DFT results

crystal; symmetry; experimental value; theory; conduction-band effective mass [m₀]
cassiterite (SnO2); -; electron mass = 0.3 m_e (density-of-states); PBE+D3; 0.17
tetragonal LaLuAl2O6; I-42m, #121; -; GGA-PBE; 0.76